Computed values

tetragonal Fe₄N (space group I4/mmm) by GGA-PBEsol -> maximum local magnetic moment 2.92 μB, magnetisation μ_0M 1.84 T, absolute spin polarisation at the Fermi level 36 %, FM stabilisation energy against the most favourable competing order 18 meV per magnetic atom [measured: Fe4N (Pm-3m): ordered moment = 2 μB (for Fe, face-centre site); Fe4N (γ', Pm-3m): saturation magnetisation = 1.8 T]
cubic Mn₆RuSn (space group Fm-3m) by r²SCAN -> ρ_calc 7.52 g/cc, cohesive energy (E_coh) 3.64 eV atom⁻¹, electronic density of states at the Fermi level N(E_F) 0.467 per eV per atom
trigonal Ga₂B₃ (space group P-3) by r²SCAN -> ρ_calc 4.79 g/cc, energy relative to competing phases 219 meV/atom, cohesive energy (E_coh) 4.63 eV atom⁻¹, electronic density of states at the Fermi level N(E_F) 0.15 per eV per atom
orthorhombic TiTaCr (space group Imma) by the RPA on formation and cohesion (on r²SCAN's orbitals) -> E_coh (RPA) 5.39 eV atom⁻¹
orthorhombic TbTiVN₄ (space group Cmc2₁) by r²SCAN (remark: 4f levels left out) -> calculated E_gap 0.00 eV
rhombohedral Lu₂Cr₆MoN₉ (space group R-3) by HSE06 -> heat of formation -0.92 eV atom⁻¹
rhombohedral In₃Sn₂As₃ (space group R3m) by r²SCAN+rVV10 -> bulk modulus B_0 54 GPa
TiMn3Ir4 (space group Cmmm) by r²SCAN with spin-orbit coupling in second variation -> orbital moment m_L of the most magnetic atom calculated with r²SCAN 0.048 μB